Computed values

crystal  case  theory  remark  isotropic ¹⁷⁷Hf hyperfine coupling a [MHz]  axial ¹⁷⁷Hf hyperfine coupling b (A∥ = a + 2b) [MHz]
m-hafnium(IV) oxide  S_{O}–Ta_{Hf} center, charge 0, spin 1/2, on the O site with 3 Hf at a mean 2.08 Å, about C1 symmetry, nucleus: Hf with 7 O at 2.04 to 2.24 Å, 3.35 Å from the atom with the most spin  DD-PBE0 on HSE06 geometries  hardly checked against measurements for such a metal; the isotropic part lacks core polarization  18.7  -0.40